Crystal; Symmetry; System; Method; Result
SnPtS4; P-4m2, No. 115; +2% uniaxial strain along [001]; GGA-PBEsol; "E_strained − E_unstrained 1.382 meV/atom; longitudinal stress in uniaxial tension (+) or compression (−) 1.074 GPa"
Sr3Sc2O7; I4/mmm, No. 139; -0.75% biaxial strain in the (001) plane; MACE-MPA-0 (machine-learned potential); "E_strained − E_unstrained 1.213 meV/atom; average in-plane normal stress (+ tensile, − compressive) -1.767 GPa"